r²SCAN gives the (0001) face of Zr2GeSeS4 (space group P3m1) a surface formation energy of 0.03 J m-2. r²SCAN+rVV10 gives Bi8Mo7Se14S12 (space group P1) a formation energy per atom of -0.69 eV/atom.